DFT results

| formula | space group | system | theory | remark | result |
|---|---|---|---|---|---|
| 2H-MoS2 | P63/mmc | Cr on Mo's site | DD-RSH-CAM | - | minimum Cr–S interatomic distance in charge state 0 2.35 angstrom; Cr off-site displacement, q = 0 0.01 angstrom; minimum Cr–S interatomic distance in charge state -1 2.35 angstrom; Cr off-site displacement, q = -1 0.11 angstrom |
| 1T-HfS2 | P-3m1 | Cr on Hf's site | DD-RSH-CAM | this charge state isn't settled | minimum Cr–S interatomic distance in charge state 0 2.45 angstrom; Cr off-site displacement, q = 0 0.00 angstrom; minimum Cr–S interatomic distance in charge state -1 2.46 angstrom; Cr off-site displacement, q = -1 0.00 angstrom |
| 2H-tungsten disulphide | - | interstitial chromium atom | DD-RSH-CAM | - | minimum Cr–S interatomic distance in charge state +2 2.44 angstrom; minimum Cr–S interatomic distance in charge state +1 2.48 angstrom; minimum Cr–S interatomic distance in charge state 0 2.48 angstrom |